Simulation summary

## wolframite TaInO4
PBEsol results
avg. NN distance at the In site (8 neighbors): 2.441 Å